First-principles data

breakup of the free negative ion GeClI2⁻ into GeClI⁻ and I fragments by ωB97M-V//ωB97X-D3(BJ) (remark: not checked against measurements) -> dissociation energy at 0 K 2.97 eV
zirconium cobalt silicide ZrCo2Si2 (space group #139), r2SCAN lattice parameters and atomic positions by LAK + Boltzmann transport with a constant relaxation time (remark: the same calculation in r2SCAN missed its lab check on Hall coefficients for a constant mean free path) -> ordinary weak-field Hall coefficient at 295 K (negative if electron-like) (field along a) 1.37 ×10⁻¹⁰ m³/C, ordinary weak-field Hall coefficient at 295 K (negative if electron-like) (field along c) 1.44 ×10⁻¹⁰ m³/C, ordinary weak-field Hall coefficient at 295 K (negative if electron-like) (averaged over directions) 1.39 ×10⁻¹⁰ m³/C
InGaZnO4 (amorphous, low density, 5.24 g/cm³), O atom (neighbours Ga at 1.82 Å (which has 4 O), Zn at 2.09 Å (5 O), In at 2.15 Å (4 O); 3.84 Å from the defect) at interstitial H (charge -1; as H on metal; nearest metals In at 1.9 Å, In at 2.1 Å, Ga at 3.1 Å, Zn at 3.3 Å and Zn at 3.5 Å) by LAK ΔSCF on r2SCAN geometries (remark: not checked against measurements; a learned potential made the glass; usually not the lowest form at this charge; without the cell's charged background, about 0.2 eV higher per unit of positive charge) -> core-level O 1s binding-energy shift (relative to its element's mean in the defect-free film) -0.44 eV
amorphous Si3N4 with surface densities of 4.3 NH2 and 4.3 NH per nm², reaction [C5H7O2]* + WF6 → F* + [C5H7O2]WF5 at a full inhibitor layer of acetylacetone (enol) (bound by Hacac + NH2* → C5H7O2* + NH3; 3.4 per nm²), in-plane cell area 1.16 nm² by optB88-vdW//r2SCAN+rVV10 (remark: not checked against measurements; a higher saddle may lie on the way; an unconfirmed saddle; its edge-sharing tetrahedra may be unusually reactive; one patch of a glass that a learned potential made; the slab has a lower form) -> transition-state energy (relative to the separated reactants) 2.59 eV, activation barrier (from the adsorbed state) 3.04 eV
single Cl atom on freestanding pristine 1L h-BN, where it comes down on the surface by rev-vdW-DF2 on r2SCAN+rVV10 geometries -> net spin moment 1 μB
O-terminated TiN(111) (1 ML of O on the sites of the next N layer, with H on one third of the O atoms), Al atom (bonded to 3 Cl, and to O of the surface) of intact adsorbed AlCl3, surface concentration Γ = 1.08 nm⁻² by r2SCAN ΔSCF on r2SCAN+rVV10 geometries (remark: its lab check passed, but had no case like this; an idealized termination; its calibration, in a metal, may not carry over) -> core-level Al 2p3/2 binding energy (from the Fermi level, calibrated to one measured line) 75.35 eV
the gas-phase dissociative electron attachment e⁻ + C2Cl4 → CCl2CCl + Cl⁻, parent molecule: tetrachloroethylene by ωB97M-V//ωB97X-D3(BJ) (remark: not checked against measurements) -> thermochemical threshold energy at 0 K 0.27 eV
bare RuAl (110) substrate, N atom (in C2H7NSi; bonded to 2 C and Si, and to Al of the surface) of reacted SiH3(NMe2) (split into C2H7NSi (on Al and Ru) and 2 × H (on Ru)), surface concentration Γ = 1.00 nm⁻² by RPBE ΔSCF on r2SCAN+rVV10 geometries (remark: its lab check passed, but had no case like this; other products may be lower) -> core-level N 1s binding energy (from the Fermi level, calibrated to one measured line) 398.51 eV
SiH3SiH2SiH2 adsorbate on Mo5Si3(110), Si-terminated by RPBE//rev-vdW-DF2 (remark: the same calculation in rev-vdW-DF2 missed its lab check; a bond is so stretched that an adsorbate may be little more than its pieces; some starts fell apart, so it may be short-lived) -> formation energy (against SiH4(g) and H2(g)) -0.40 eV
Ruddlesden-Popper Sr3Ti2O7, (001) film clamped to the lattice of SrRuO3, space group I4/mmm, the ideal Ruddlesden-Popper cell's axes a ≤ b by DFT (LDA) (remark: the same calculation in PBEsol on the r2SCAN+rVV10 structure missed its lab check) -> optical permittivity along a 5.54, optical permittivity along b 5.54, optical permittivity along c 5.29
the reaction CHCCHCHCHCHO* + O* → CHCCHCCHCHO* + OH* on Ru(0001) by optB88-vdW//rev-vdW-DF2 (remark: the same calculation in rev-vdW-DF2 missed its lab check) -> activation barrier from the separately adsorbed reactants 1.56 eV
Si (space group Fd-3m), under a constant hydrostatic pressure of 8 GPa, in shear on (111) along [11-2], other stresses relaxed, stress and strain counted from the hydrostatic state by DFT-r2SCAN -> volume change (at 1.4% shear strain) 0.0 %, volume change (at 3.5% shear strain) 0.0 %, volume change (at 7% shear strain) -0.1 %, volume change (at 10.5% shear strain) -0.4 %, volume change (at 14% shear strain) -0.7 %, volume change (at 17.5% shear strain) -1.2 %
the reaction BF* → B* + F* on Mo(321) by r2SCAN+rVV10//rev-vdW-DF2 (remark: the same calculation in rev-vdW-DF2 missed its lab check) -> activation barrier from the adsorbed reactant 0.58 eV
the reaction Ni(CH2CHCH2)2* → Ni(CH2CHCH2)* + CH2CHCH2* on Ni/Si-terminated NiSi(111) by RPBE//rev-vdW-DF2 -> activation barrier from the adsorbed reactant 0.82 eV, energy of the transition state relative to the gas-phase reactant -0.97 eV
single As-for-Al substitution in the terminating Al plane of Al3Ta(110) by r2SCAN+rVV10 on rescaled rev-vdW-DF2 geometries (remark: the same calculation in rev-vdW-DF2 missed its lab check on pure metals) -> substitution energy (As taken from gaseous AsH3 minus 3/2 H2, Al returned to solid Al) -1.01 eV, segregation energy (from the like site 5.3 Å deep, negative if this site is favored) -1.38 eV
hafnium zirconium oxide HfZrO4 (space group #2), Ti interstitial defect, ordered alloy, elemental reference states for all atomic chemical potentials by r2SCAN with HSE06 band edges (remark: a lower state may be missing; not checked against measurements) -> formation energy with Fermi level in mid gap -0.43 eV, most stable charge with Fermi level in mid gap 3 e